{"formula": "α-dibismuth triselenide", "case": "Sb_Bi, site fraction 1/14", "xc": "RS-DDH", "calculated widest gap in the density of states around EF [eV]": 0.662, "calculated occupied-unoccupied gap [eV]": 0.662, "measured": "undoped Bi2Se3 (tetradymite, R-3m): band gap = 0.27 eV (298 K)"}
{"formula": "Hg₄MgSe₄Te", "sg": "I-4m2", "xc": "PBE0", "calculated band gap [eV]": 0.73}
{"formula": "A15 V3Au", "sg": "Pm-3n", "xc": "PBEsol+DMFT", "long-time d-shell moment in the paramagnet (maximum over sites) [μ_B]": 0.546, "maximum short-time (τ = 0) d-shell moment [μ_B]": 1.993}
{"formula": "hafnium nickel silicide (HfNi₂Si₂)", "sg": "I4/mmm", "case": "Bi_Hf, site fraction 1/5", "xc": "r²SCAN", "a [Å]": 3.798, "lattice constant c [Å]": 9.549, "average nearest-neighbor distance at the 16-coordinate dopant site [Å]": 3.012, "change in cell volume per atom [%]": 3.226}
{"formula": "intermetallic Fe₄Pt₂Pd₃(100) surface", "sg": "C2/m", "case": "8.0-Å-thick slab", "xc": "r²SCAN", "γ_surf [J/m²]": 2.06}
{"formula": "BaGaGePbPt", "sg": "Aem2", "xc": "HSE12s", "density of electronic states g(E) within roughly 0.4 eV on either side of the Fermi level [states/eV per atom]": 0.324}
{"formula": "monoclinic VTe2", "sg": "C2/m", "case": "sheet, 1 layer", "xc": "r2SCAN+D3(BJ)", "E_form [eV atom⁻¹]": -0.33}
{"formula": "Bi₂S₃ (bismuth sulphide)", "sg": "P31c", "xc": "r²SCAN", "calculated band gap [eV]": 0.81, "measured": "Bi2S3 (Pnma): band gap = 1.3 eV (direct)"}
{"formula": "Co₂GeLa₄Si₃", "sg": "Cm", "xc": "GGA-PBEsol", "density of electronic states g(E) within roughly 0.4 eV on either side of the Fermi level [states/eV per atom]": 0.842, "enthalpy of mixing ΔH_mix from the C2/m end members La₂CoGe₂ and La₂CoSi₂ [meV per atom]": 8.935}
{"formula": "S₂Se₂SnZr", "sg": "Cm", "xc": "rev-vdW-DF2", "density of electronic states g(E) within roughly 0.2 eV on either side of the Fermi level [states/eV per atom]": 0.238}
{"formula": "magnesium rhodium telluride (Mg₅Rh₆Te)", "sg": "Cmmm", "xc": "GGA-PBEsol", "average volume per atom [Å³/atom]": 14.9}
{"formula": "calcium scandium selenide (CaScSe₂)", "case": "(100) slab, t_film ≈ 8 Å, surface ∥ parent {110}_cubic, outermost Ca → Ba", "xc": "GGA-PBEsol", "work function Φ [eV]": 2.41}
{"formula": "cesium potassium sodium telluride (CsKNa₂Te₂)", "sg": "P-3m1", "case": "(10-10) face, 4.6-Å-thick slab", "xc": "GGA-PBEsol", "γ_surf [J/m²]": 0.45}
{"formula": "UPdSb2", "sg": "P4/nmm", "case": "neutral antisite uranium on the palladium sublattice, 32-atom cell", "xc": "GGA-PBEsol", "density of electronic states g(E) within roughly 0.4 eV on either side of the Fermi level [states/eV per atom]": 1.755, "spin polarisation of the electronic states near the Fermi level [%]": -4.14, "total spin moment ms of the cell [μ_B]": 4.384, "highest spin magnetic moment among all atomic sites [μ_B]": 2.242}
{"formula": "V8Au", "sg": "I4/mmm", "case": "(101) surface, 8.7 Å film", "xc": "PET-OMat-S (machine-learned potential)", "γ_surf [J/m²]": 2.43}
{"formula": "cobalt zirconium silicide (Co₆ZrSi₄)", "sg": "P-6m2", "case": "Va_Si⁰ (6-fold site), 33-site supercell", "xc": "MVS", "density of electronic states g(E) within roughly 0.4 eV on either side of the Fermi level [states/eV per atom]": 0.766, "spin polarisation of the electronic states near the Fermi level [%]": -30.49, "total spin moment ms of the cell [μ_B]": 10.7, "highest spin magnetic moment among all atomic sites [μ_B]": 1.501}
{"formula": "GdInO3", "sg": "Pnma", "case": "(100) surface, 8.8 Å film", "xc": "r²SCAN", "electron affinity (EA) [eV]": 3.68}
{"formula": "A15 AlV₃", "xc": "rev-vdW-DF2", "density of electronic states g(E) within roughly 0.4 eV on either side of the Fermi level [states/eV per atom]": 1.484, "spin polarisation of the electronic states near the Fermi level [%]": -2.54, "highest spin magnetic moment among all atomic sites [μ_B]": 0.118}
{"formula": "Ta4GaTeSe3S4", "sg": "R3m", "xc": "GGA-PBEsol", "density of electronic states g(E) within roughly 0.4 eV on either side of the Fermi level [states/eV per atom]": 0.332, "VRH shear modulus G [GPa]": 36.40, "Hill Young's modulus EH [GPa]": 93.66, "highest zone-center phonon frequency of the computed cell [cm⁻¹]": 403.0, "polycrystalline Poisson's ratio ν (Hill average)": 0.287, "longitudinal wave velocity of the polycrystalline aggregate [km s⁻¹]": 3.986}
{"formula": "ruthenium iridium silicide (Ru₂IrSi₃)", "sg": "P4/mmm", "case": "(110) face, 10.4-Å-thick slab", "xc": "DFT-LDA", "remark": "doubtful: it includes the strain energy of another functional's geometry", "γ_surf [J/m²]": 1.26}
{"formula": "cobalt gallium germanide (Co₃Ga₂Ge₂)", "sg": "Immm", "case": "(100) face, 7.8-Å-thick slab", "xc": "r²SCAN", "γ_surf [J/m²]": 1.27}
{"formula": "α-ruthenium tetraphosphide(010) surface", "sg": "P2₁/c", "case": "4.7-Å-thick slab", "xc": "HSE", "γ_surf [J/m²]": 1.59}
{"formula": "intermetallic Ba₅Sr₂Ca₅", "sg": "C2/m", "case": "Ca_Ba⁰ (next to 2 Ba, 8 Ca and 4 Sr), 36-site supercell", "xc": "BEEF-vdW", "density of electronic states g(E) within roughly 0.4 eV on either side of the Fermi level [states/eV per atom]": 1.491}
{"formula": "potassium rhodium telluride (KRhTe₂)", "sg": "R3m", "case": "Mn_Rh, site fraction 1/7", "xc": "PET-OMat-S (machine-learned potential)", "substitutional energy [eV]": 0.62}
{"formula": "AlC₂GeNb₄(11-20) surface", "sg": "P-6m2", "case": "6.3-Å-thick slab", "xc": "GGA-PBEsol", "γ_surf [J/m²]": 2.69}
{"formula": "wurtzite magnesium selenide", "sg": "P6₃mc", "case": "Sb_Mg, site fraction 1/24", "xc": "r2SCAN0", "calculated widest gap in the density of states around EF [eV]": 2.440, "calculated occupied-unoccupied gap [eV]": 2.440, "total spin moment ms of the cell [μ_B]": 1, "highest spin magnetic moment among all atomic sites [μ_B]": 0.420, "measured": "undoped MgSe (zincblende, F-43m): band gap = 4.0 eV"}
{"formula": "AuSn4Sb2", "sg": "C2/m", "case": "(100) surface, 11.9 Å film", "xc": "r²SCAN", "γ_surf [J/m²]": 0.37}
{"formula": "RbCl (rubidium chloride)", "sg": "R3m", "case": "S_Cl (site 2 of 2), site fraction 1/14", "xc": "ωB97X", "calculated occupied-unoccupied gap [eV]": 7.137, "total spin moment ms of the cell [μ_B]": 1}
{"formula": "Mo3Ag", "sg": "Cmmm", "xc": "r²SCAN", "average volume per atom [Å³/atom]": 16.0}
{"formula": "KLaSSe", "sg": "R3m", "case": "(11-20) surface, 6.5 Å film", "xc": "r²SCAN", "electron affinity (EA) [eV]": 2.16}
{"formula": "beta-indium(II) selenide", "case": "Fe_In, site fraction 1/16", "xc": "r2SCAN+rVV10", "remark": "doubtful: it includes the strain energy of another functional's geometry", "substitutional energy [eV]": 1.68}
{"formula": "manganese iron arsenide (MnFeAs)", "sg": "P-62m", "case": "(10-10) face, 21.4-Å-thick slab", "xc": "HSE", "density of electronic states g(E) within roughly 0.2 eV on either side of the Fermi level [states/eV per atom]": 0.289, "spin polarisation of the electronic states near the Fermi level [%]": 14.62, "highest spin magnetic moment among all atomic sites [μ_B]": 3.977}